{"formula": "gaseous SiH3(OSiMe3)", "case": "name: (trimethylsiloxy)silane", "xc": "binary-encounter-Bethe (BEB) theory on Hartree-Fock orbitals with an ωB97M-V threshold", "remark": "not checked against measurements", "k_iz (Maxwellian, T_e = 2 eV) [m³/s]": 2.9e-16, "k_iz (Maxwellian, T_e = 3 eV) [m³/s]": 2.7e-15, "k_iz (Maxwellian, T_e = 5 eV) [m³/s]": 2e-14, "k_iz (Maxwellian, T_e = 10 eV) [m³/s]": 1.1e-13}
{"formula": "gaseous OsOCl4", "case": "name: tetrachlorooxoosmium", "xc": "binary-encounter-Bethe (BEB) theory on Hartree-Fock orbitals with an ωB97M-V threshold", "remark": "not checked against measurements; its ionization threshold is unsure; Hartree-Fock's electronic state may differ from DFT's", "k_iz (Maxwellian, T_e = 2 eV) [m³/s]": 2.2e-16, "k_iz (Maxwellian, T_e = 3 eV) [m³/s]": 2.3e-15, "k_iz (Maxwellian, T_e = 5 eV) [m³/s]": 1.8e-14, "k_iz (Maxwellian, T_e = 10 eV) [m³/s]": 1e-13}
{"formula": "gaseous InMe2(OAc)", "case": "name: (acetato)dimethylindium", "xc": "binary-encounter-Bethe (BEB) theory on Hartree-Fock orbitals with an ωB97M-V threshold", "remark": "not checked against measurements", "k_iz (Maxwellian, T_e = 2 eV) [m³/s]": 2.5e-16, "k_iz (Maxwellian, T_e = 3 eV) [m³/s]": 2.3e-15, "k_iz (Maxwellian, T_e = 5 eV) [m³/s]": 1.7e-14, "k_iz (Maxwellian, T_e = 10 eV) [m³/s]": 9.8e-14}
{"formula": "gaseous TiCl(OEt)", "case": "name: chloro(ethoxo)titanium", "xc": "binary-encounter-Bethe (BEB) theory on Hartree-Fock orbitals with an ωB97M-V threshold", "remark": "not checked against measurements; Hartree-Fock's electronic state may differ from DFT's", "k_iz (Maxwellian, T_e = 2 eV) [m³/s]": 4.1e-16, "k_iz (Maxwellian, T_e = 3 eV) [m³/s]": 2.9e-15, "k_iz (Maxwellian, T_e = 5 eV) [m³/s]": 1.8e-14, "k_iz (Maxwellian, T_e = 10 eV) [m³/s]": 9.2e-14}
{"formula": "gaseous BMe2(NSi2H6)", "case": "name: (disilylamino)dimethylborane", "xc": "binary-encounter-Bethe (BEB) theory on Hartree-Fock orbitals with an ωB97M-V threshold", "remark": "not checked against measurements", "k_iz (Maxwellian, T_e = 2 eV) [m³/s]": 2.7e-16, "k_iz (Maxwellian, T_e = 3 eV) [m³/s]": 2.7e-15, "k_iz (Maxwellian, T_e = 5 eV) [m³/s]": 2e-14, "k_iz (Maxwellian, T_e = 10 eV) [m³/s]": 1.2e-13}
{"formula": "gaseous CoCp(N2)", "case": "name: (cyclopentadienyl)(dinitrogen)cobalt", "xc": "binary-encounter-Bethe (BEB) theory on Hartree-Fock orbitals with an ωB97M-V threshold", "remark": "not checked against measurements; Hartree-Fock's electronic state may differ from DFT's", "k_iz (Maxwellian, T_e = 2 eV) [m³/s]": 1.1e-15, "k_iz (Maxwellian, T_e = 3 eV) [m³/s]": 5.5e-15, "k_iz (Maxwellian, T_e = 5 eV) [m³/s]": 2.6e-14, "k_iz (Maxwellian, T_e = 10 eV) [m³/s]": 1.2e-13}
{"formula": "gaseous H2O2", "case": "name: hydrogen peroxide", "xc": "binary-encounter-Bethe (BEB) theory on Hartree-Fock orbitals with an ωB97M-V threshold", "remark": "not checked against measurements", "k_iz (Maxwellian, T_e = 2 eV) [m³/s]": 3.2e-17, "k_iz (Maxwellian, T_e = 3 eV) [m³/s]": 3.5e-16, "k_iz (Maxwellian, T_e = 5 eV) [m³/s]": 2.9e-15, "k_iz (Maxwellian, T_e = 10 eV) [m³/s]": 1.9e-14}
{"formula": "gaseous ZnH(SiMe3)", "case": "name: hydrido(trimethylsilyl)zinc", "xc": "binary-encounter-Bethe (BEB) theory on Hartree-Fock orbitals with an ωB97M-V threshold", "remark": "not checked against measurements", "k_iz (Maxwellian, T_e = 2 eV) [m³/s]": 5.5e-16, "k_iz (Maxwellian, T_e = 3 eV) [m³/s]": 3.9e-15, "k_iz (Maxwellian, T_e = 5 eV) [m³/s]": 2.3e-14, "k_iz (Maxwellian, T_e = 10 eV) [m³/s]": 1.1e-13}